Simulation summary

[PBEsol on HSE06 geometries] diamond-cubic germanium (space group Fd-3m, no. 227), carbon interstitial, at the measured lattice, charge +1, spin 1/2, about C2v symmetry, nucleus: Ge with 1 C at 1.86 Å and 2 Ge at 2.39 Å, 1.86 Å from the atom with the most spin: net spin on the atom (in its Voronoi cell) = 0.007 electrons
[DFT-HSE06] wurtzite aluminum nitride, chromium incorporated on the aluminum sublattice, charge -2, spin 5/2, about C3v symmetry, nucleus: Cr with 4 N at 2.13 to 2.15 Å, part of the defect and with the most spin: net spin on the atom (in its Voronoi cell) = 4.216 electrons, net s spin on the atom (in its PAW sphere) = 0.033 electrons, net p spin on the atom (in its PAW sphere) = 0.088 electrons, net d spin on the atom (in its PAW sphere) = 3.848 electrons
[DD-PBE0 on HSE06 geometries] 4H-silicon carbide (space group P63mc, no. 186), tantalum incorporated on the silicon sublattice, 4H polytype, charge -1, spin 1, on the quasi-cubic site of Si, about C3v symmetry, nucleus: Si with 4 C at 1.86 to 1.91 Å, 3.31 Å from the atom with the most spin, mean of 3 alike: net spin on the atom (in its Voronoi cell) = 0.020 electrons
[r2SCAN on HSE06 geometries] wurtzite gallium nitride (space group P63mc, no. 186), boron incorporated on the gallium sublattice paired with interstitial gallium, charge 0, spin 1/2, about Cs symmetry, nucleus: N with 1 B at 1.32 Å and 2 Ga at 1.88 Å, with the most spin: net spin on the atom (in its Voronoi cell) = 0.314 electrons
[PBEsol on HSE06 geometries] hexagonal La2O3 (space group P-3m1), Y on La's site next to Y on La's site, charge +1, spin 1/2, about Cs symmetry, nucleus: La with 7 O at 2.33 to 2.93 Å, 2.93 Å from the atom with the most spin: net spin on the atom (in its Voronoi cell) = 0.000 electrons
[DFT-HSE06] monoclinic hafnium oxide, lutetium incorporated on the hafnium sublattice paired with the copper interstitial, charge +1, spin 1/2, about C1 symmetry, nucleus: Cu with 4 O at 1.90 to 1.92 Å and 2 Hf at 2.55 Å, part of the defect and with the most spin: net spin on the atom (in its Voronoi cell) = 0.635 electrons, net s spin on the atom (in its PAW sphere) = -0.001 electrons, net p spin on the atom (in its PAW sphere) = -0.006 electrons, net d spin on the atom (in its PAW sphere) = 0.657 electrons
[DD-PBE0 on HSE06 geometries] monoclinic zirconia (space group P21/c, no. 14), fluorine incorporated on the oxygen sublattice paired with titanium incorporated on the zirconium sublattice, charge 0, spin 1/2, on the O site with 3 Zr at a mean 2.09 Å, about C1 symmetry, nucleus: Zr with 7 O at 2.07 to 2.26 Å, 3.41 Å from the atom with the most spin: net spin on the atom (in its Voronoi cell) = 0.004 electrons
[DFT-HSE06] cubic yttrium oxide, iron incorporated on the yttrium sublattice, charge -2, spin 3/2, on the Y site with 6 O at a mean 2.28 Å, about C1 symmetry, nucleus: Fe with 3 O at 1.96 to 2.14 Å, part of the defect and with the most spin: net spin on the atom (in its Voronoi cell) = 3.229 electrons, net s spin on the atom (in its PAW sphere) = -0.001 electrons, net p spin on the atom (in its PAW sphere) = 0.007 electrons, net d spin on the atom (in its PAW sphere) = 3.299 electrons
[r2SCAN on HSE06 geometries] HZO (space group Pc, no. 7), aluminum incorporated on the hafnium sublattice paired with fluorine incorporated on the oxygen sublattice, polar orthorhombic phase, Hf and Zr in alternate (001) planes, charge -1, spin 1/2, on the O site with 2 Hf and 1 Zr at a mean 2.11 Å, about C1 symmetry, nucleus: Hf with 7 O at 2.06 to 2.33 Å, 3.26 Å from the atom with the most spin: net spin on the atom (in its Voronoi cell) = 0.082 electrons
[DD-PBE0 on HSE06 geometries] β-Si3N4 (space group P63/m), B on Si's site next to Ge on Si's site, charge 0, spin 1/2, about Cs symmetry, nucleus: Si with 4 N at 1.72 to 1.74 Å, 3.5 Å from the atom with the most spin, mean of 2 alike: net spin on the atom (in its Voronoi cell) = 0.000 electrons
[r2SCAN on HSE06 geometries] cubic diamond (carbon), substitutional sulfur dopant paired with a substitutional sulfur dopant, charge -1, spin 1/2, about Cs symmetry, nucleus: C with 3 C at 1.50 to 1.52 Å and 1 S at 1.78 Å, 1.78 Å from the atom with the most spin, mean of 2 alike: net spin on the atom (in its Voronoi cell) = 0.037 electrons
[DD-PBE0 on HSE06 geometries] hafnium silicate (space group I41/amd, no. 141), lanthanum incorporated on the hafnium sublattice paired with phosphorus incorporated on the silicon sublattice, charge +1, spin 1/2, about C2v symmetry, nucleus: P with 4 O at 1.53 to 1.54 Å, part of the defect, 5.31 Å from the atom with the most spin: net spin on the atom (in its Voronoi cell) = 0.000 electrons
[PBEsol on HSE06 geometries] zinc-blende SiGe (space group F-43m, no. 216), silver incorporated on the silicon sublattice, an ordered alloy, charge 0, spin 1/2, about Cs symmetry, nucleus: Ag with 4 Ge at 2.47 to 2.54 Å, part of the defect, 2.53 Å from the atom with the most spin (remark: not the lowest state that a search found; not HSE06's ground state; may be spin-contaminated; sensitive to the k-mesh): net spin on the atom (in its Voronoi cell) = 0.114 electrons
[PBEsol on HSE06 geometries] zinc-blende indium phosphide (space group F-43m, no. 216), antisite phosphorus on the indium sublattice paired with a vacant indium site, charge 0, spin 1/2, about Cs symmetry, nucleus: P with 3 In at 2.55 to 2.56 Å, with the most spin (remark: a lower, rearranged state exists): net spin on the atom (in its Voronoi cell) = 0.578 electrons
[PBEsol on HSE06 geometries] cassiterite (tin dioxide), technetium incorporated on the tin sublattice, charge +1, spin 1, about C2h symmetry, nucleus: Sn with 6 O at 2.05 to 2.13 Å, 3.2 Å from the atom with the most spin, mean of 2 alike: net spin on the atom (in its Voronoi cell) = 0.021 electrons
[DFT-HSE06] zinc-blende gallium arsenide (space group F-43m, no. 216), silicon incorporated on the arsenic sublattice paired with zinc incorporated on the gallium sublattice, charge -1, spin 1/2, about C3v symmetry, nucleus: Ga with 4 As at 2.45 to 2.46 Å, 6.14 Å from the atom with the most spin, mean of 3 alike: net spin on the atom (in its Voronoi cell) = 0.008 electrons, net s spin on the atom (in its PAW sphere) = 0.001 electrons, net p spin on the atom (in its PAW sphere) = 0.005 electrons, net d spin on the atom (in its PAW sphere) = 0.001 electrons